Computed values

At the HSEsol level, a two-dimensional (2D) nanosheet of rhombohedral platinum diselenide (R-3m) (3-layer-thick film) (remark: doubtful: this k-mesh is coarse for a metal) shows an IP of 5.67 eV.
At the HSE06 level, a (11-20)-oriented surface of hexagonal calcium zinc oxysulfide (P63mc) (3.7 Å thick) shows an IP of 6.28 eV.
At the HSE06 level, the (110) surface of Cs2RuCl6 (Fm-3m) (10.7 Å film) shows an IP of 6.93 eV.
At the HISS level, the (11-20) surface of SrCaAg2As2 (P-3m1) (4.5 Å film) shows an IP of 3.96 eV.
According to LDA, a (010)-oriented surface of monoclinic GaAlBAs3 (Cm) (9.4 Å thick) has an IP of 5.28 eV.
At the HSE06 level, a two-dimensional (2D) nanosheet of trigonal Pb2GeBr6 (P-31m) (4-layer-thick film) shows an IP of 6.74 eV.
At the TASK level, a (100) thin film of SrAl2Te4 (slab thickness of about 12 Å, indexed in the ordered cell, Te atoms nearest the surface replaced with S) shows an IP of 5.56 eV.
At the LDA level, a sheet of AsSeCl (P3m1) (2 layers) (remark: doubtful) shows an IP of 4.71 eV.
According to PBEsol+D3(BJ), the (110) surface of SrCaGe (F-43m) (13.0 Å film) has an IP of 2.39 eV.
According to GAM, the (11-20) surface of Ga5PAs3Sb (R3m) (4.0 Å film) has an IP of 5.14 eV.
According to HISS, a (110)-oriented surface of tetragonal MgHgTe2 (I-42d) (11.4 Å thick) has an IP of 6.07 eV.
According to rVV10, a two-dimensional (2D) nanosheet of trigonal Hf3S5Te (P31m) (4-layer-thick film) (remark: doubtful) has an IP of 5.77 eV.
According to rVV10, a two-dimensional (2D) nanosheet of monoclinic HfZrS2Se2 (P21/m) (2-layer-thick film) has an IP of 6.00 eV.
According to HISS, a (010)-oriented surface of monoclinic InGa3N3As (Cm) (8.7 Å thick) has an IP of 5.64 eV.
According to MS-PBEl, a two-dimensional (2D) nanosheet of monoclinic Mo5Se9Te (Cm) (number of layers: 1) (remark: doubtful) has an IP of 5.35 eV.
According to HSE03+SOC, a (010)-oriented surface of monoclinic Cs2NaVO4 (P21/m) (9.2 Å thick) has an IP of 5.95 eV.
According to LDA, a (11-20)-oriented surface of trigonal RbGaSbH (P3m1) (10.9 Å thick) has an IP of 4.16 eV.
At the r2SCAN level, a (100)-oriented surface of tetragonal CsNa2TaS4 (I-42m) (14.4 Å thick) shows an IP of 6.18 eV.
At the r2SCAN level, a (010)-oriented surface of monoclinic Zr2CoS4 (Cm) (3.6 Å thick) shows an IP of 5.19 eV.
At the r²SCAN+D4 level, the (100) surface of RbLiZnO2 (C2/m) (14.3 Å film) shows an IP of 2.84 eV.
According to r2SCAN, a (010)-oriented surface of monoclinic ScBiSe3 (P21/m) (7.9 Å thick) has an IP of 5.79 eV.
According to SCAN+rVV10, a (010)-oriented surface of beta-YF3-type ytterbium trifluoride (16.9 Å thick) (remark: 4f levels left out) has an IP of 9.68 eV.
At the HSE06 level, a (100)-oriented surface of tetragonal Ba2Sr2P2O (I4/mmm) (9.6 Å thick) shows an IP of 2.46 eV.
At the LAK level, a (001)-oriented surface of monoclinic NaGaAs (C2/m) (7.1 Å thick) shows an IP of 3.23 eV.
At the r2SCAN level, a (11-20)-oriented surface of rhombohedral FrLuS2 (R-3m) (9.9 Å thick) shows an IP of 4.03 eV.
According to HSE12, a two-dimensional (2D) nanosheet of monoclinic SrGe2I6 (C2/m) (number of layers: 1) has an IP of 6.76 eV.
According to HSE06, a (101)-oriented surface of tetragonal Cs2PoCl2Br4 (I4/mmm) (6.3 Å thick) has an IP of 6.96 eV.
According to r²SCAN+SOC, the (100) surface of Cs2HfCl4Br2 (C2/m) (19.1 Å film) has an IP of 6.36 eV.
According to HSE06, the (100) surface of CaO2 (Pna21) (3.5 Å film) has an IP of 6.30 eV.
At the r2SCAN level, a (010)-oriented surface of monoclinic scandium dioxide (C2/m) (10.1 Å thick) shows an IP of 4.87 eV.
According to HSE06, the (11-20) surface of Cs3Rb2CuSb2 (R-3m) (12.5 Å film) has an IP of 2.43 eV.
At the WC level, a (10-10)-oriented surface of trigonal CaSn2Te3 (P-3m1) (7.7 Å thick) shows an IP of 4.79 eV.